Al on Hf's site in a stack of monoclinic HfO2(010) between TiN(001) electrodes with 7.5 more O per nm², 10.8 Å from the electrode's outer plane at interface 2, in the monoclinic HfO2, at a site bonded to 7 O, 9.4×10¹³ per cm² / LAK (remark: one site in one model; not checked against measurements) / E_f(E_F = electrode Fermi level) vs. fcc Al and hcp Hf: 2.82 eV